DFT results

When Zn₃Ga₂Al₃ (space group Immm) is calculated with r2SCAN, the Zn–Al nearest-neighbor distance is 2.74 Å, the NN Zn–Zn separation is 2.76 Å and the Ga–Al nearest-neighbor distance is 2.82 Å. When CsRbTe₅ (space group Cm) is calculated with r2SCAN + spin-orbit coupling, the valence-band spin splitting is 0.00 meV, the valence-band spin-splitting coefficient α is 0.06 eV Å and the conduction band spin-splitting energy is 21 meV. When BaSrHfZrO₆ (space group F4̄3m) is calculated with r2SCAN, the energy offset between the first and second valence bands is 0.00 eV. When Na₃PrTm₂S₆ (space group C2/m) is calculated with HSE06 (remark: 4f levels left out), the calculated Eg is 3.2 eV. When ZrTaTe₄ (space group C2/m) is calculated with r2SCAN+rVV10, the mean Bader atomic volume of zirconium is 14.8 Å3, the mean Bader atomic volume of tantalum is 16.2 Å3 and the mean Bader atomic volume of tellurium is 35.6 Å3. When YMgScS₄ (space group Imma) is calculated with r2SCAN, the formation energy is -2.1 eV/atom. When La₂TaS₆ (space group P2₁/c) is calculated with r2SCAN, the Fermi-level DOS projected onto La 5d orbitals (per eV per La atom) is 0.054, the Fermi-level DOS projected onto La 4f orbitals (per eV per La atom) is 0.042, the Fermi-level DOS projected onto Ta 5d orbitals (per eV per Ta atom) is 0.079 and the Fermi-level DOS projected onto S 3p orbitals (per eV per S atom) is 0.65. We ran r2SCAN on Sc2Ni9Sn (space group P4/mmm) and found that its Sc 3d orbital occupancy per atom is 2.1, its barycentre of the filled part of the Sc 3d band referenced to the Fermi energy is -2.52 eV, its Ni 3d orbital occupancy per atom is 8.9, its barycentre of the filled part of the Ni 3d band referenced to the Fermi energy is -1.83 eV, its Sn 5s orbital occupancy per atom is 1.5 and its barycentre of the filled part of the Sn 5s band referenced to the Fermi energy is -8.55 eV. When CaTiAs₂ (space group R3̄m) is calculated with r2SCAN, the wavelength of the reflectance dip is 580 nm and the reflectivity at the dip wavelength is 32 %. When YP₇ (space group P2₁/c) is calculated with HSE06, the calculated Eg^dir is 1.32 eV and the calculated energy gap including spin-orbit interaction is 1.14 eV. We ran r2SCAN on Nb3Zn2N (space group P4132) and found that its lightness (L*) is 79, its a* (CIELAB colour) is 2, its CIE 1976 b* coordinate is 3 and its CIELAB chroma C* is 4. When CaHfZn₂ (space group P4/mmm) is calculated with r2SCAN, the mean atomic volume is 20 A^3/atom. When HfNiPdAl (space group P6₃mc) is calculated with r2SCAN, the mean imaginary part of the interband dielectric function from 800 to 2500 nm is 22. We ran r2SCAN + spin-orbit coupling on Cs₄ZrO₄ (space group P2₁/c) and found that its valence-band spin splitting is 0.00 meV, its valence-band spin-splitting coefficient α is 0.00 eV Å, its conduction band spin-splitting energy is 0.00 meV and its k-linear conduction-band spin-splitting coefficient is 0.00 eV Å. We ran r2SCAN+U shifted to the HSE06 gap on Cr₂OCl₂ (space group Fddd) and found that its static index of refraction (electronic only) is 1.91, its clamped-ion dielectric permittivity ε(∞) is 3.66, its index of refraction at 589 nm is 1.96, its birefringence Δn at long wavelengths is 0.035, its birefringence (λ = 589 nm) is 0.036 and its Abbe's number is 25. When TiAg2 (space group P6/mmm) is calculated with r2SCAN, the total magnetic moment per atom is 0.0 μB/atom.